DFT results

r²SCAN gives ScMg2Pt9 (space group P4/mmm) a shortest Mg–Pt distance of 2.77 angstrom, a NN Pt–Pt separation of 2.78 angstrom and a shortest Sc–Pt distance of 2.79 angstrom.